First-principles data

Crystal & Symmetry & System & Functional & Result \\
\hline
ordered Ga0.5Al0.5P & P-4m2 & +2.4% biaxial strain in the (110) plane, other dimensions held & rSCAN & total energy per atom referenced to zero strain 14.36 meV atom⁻¹; average of the two in-plane principal stresses (tension taken as positive) 4.520 GPa \\
InGa4P3As2 & R3m & +2% uniaxial strain along [0001] & GFN1-xTB (tight binding) & total energy per atom referenced to zero strain 3.154 meV atom⁻¹; longitudinal stress in uniaxial tension (+) or compression (−) 2.149 GPa \\
HfSnO4 & P-3m1 & -1% biaxial strain in the (0001) plane & LDA & total energy per atom referenced to zero strain 3.575 meV atom⁻¹; average of the two in-plane principal stresses (tension taken as positive) -4.514 GPa \\
Tl5RbCl5Br & Pmmm & -0.8% biaxial strain in the (001) plane & PET-OMat-S (machine-learned potential) & total energy per atom referenced to zero strain 0.377 meV atom⁻¹; average of the two in-plane principal stresses (tension taken as positive) -0.214 GPa \\
CdHgSTe & P3m1 & +1% biaxial strain in the (0001) plane & r²SCAN+rVV10 & total energy per atom referenced to zero strain 1.260 meV atom⁻¹; average of the two in-plane principal stresses (tension taken as positive) 0.747 GPa \\
Ru2P & Pnma & -1% biaxial strain in the (001) plane & SevenNet-l3i5 (machine-learned potential) & total energy per atom referenced to zero strain 0.988 meV atom⁻¹; average of the two in-plane principal stresses (tension taken as positive) -1.170 GPa \\
Y3ScSi6N8O6 & Cm & +1% uniaxial strain along [100], other dimensions held & SevenNet-0 (machine-learned potential) & total energy per atom referenced to zero strain 1.005 meV atom⁻¹; longitudinal stress in uniaxial tension (+) or compression (−) 2.689 GPa \\
W2MoSi6 & C222 & +4.5% uniaxial strain along [100], other dimensions held & MACE-MPA-0 (machine-learned potential) & total energy per atom referenced to zero strain 38.54 meV atom⁻¹; longitudinal stress in uniaxial tension (+) or compression (−) 18.52 GPa \\
lead zirconium titanium oxide Pb2ZrTiO6 & Pmm2 & -1.2% biaxial strain in the (010) plane & PET-MAD-S 1.6 (machine-learned potential) & total energy per atom referenced to zero strain 2.536 meV atom⁻¹; average of the two in-plane principal stresses (tension taken as positive) -2.550 GPa \\
sodalite-type Ca4Al6O13 & - & -2% biaxial strain in the (001) plane & PET-MAD-S 1.6 (machine-learned potential) & total energy per atom referenced to zero strain 4.929 meV atom⁻¹; average of the two in-plane principal stresses (tension taken as positive) -2.676 GPa \\
In2Al2N3P & Pmm2 & +1.5% biaxial strain in the (001) plane & PET-OMAD-S (machine-learned potential) & total energy per atom referenced to zero strain 2.890 meV atom⁻¹; average of the two in-plane principal stresses (tension taken as positive) 2.007 GPa \\
LiScSTe & Pmm2 & -3% biaxial strain in the (001) plane & revTPSS & total energy per atom referenced to zero strain 17.25 meV atom⁻¹; average of the two in-plane principal stresses (tension taken as positive) -4.013 GPa \\
In2GaAlSb4 & R3m & +2% biaxial strain in the (0001) plane & PET-OMat-S (machine-learned potential) & total energy per atom referenced to zero strain 6.965 meV atom⁻¹; average of the two in-plane principal stresses (tension taken as positive) 1.627 GPa \\
wurtzite AlSb & P63mc & -2.25% biaxial strain in the (10-10) plane, other dimensions held & LDA & total energy per atom referenced to zero strain 13.02 meV atom⁻¹; average of the two in-plane principal stresses (tension taken as positive) -3.417 GPa \\
Pb2ZrGeO6 & Amm2 & -3.6% biaxial strain in the (100) plane & r²SCAN & total energy per atom referenced to zero strain 15.25 meV atom⁻¹; average of the two in-plane principal stresses (tension taken as positive) -5.320 GPa \\
Na2TiMoO6 & R3 & +3% biaxial strain in the (0001) plane, other dimensions held & GGA-PBEsol & total energy per atom referenced to zero strain 15.48 meV atom⁻¹; average of the two in-plane principal stresses (tension taken as positive) 7.043 GPa \\